Computed values

formula, symmetry, theory, crystallographic density Dx [g/cm3], formation energy ΔEcp relative to the most competing phases [meV/atom], E_coh per atom [eV atom⁻¹], electronic density of states at the Fermi level N(EF) [per eV per atom]
Mg2SnN, P63/mmc, r2SCAN, 4.46, 58, 3.43, 0.24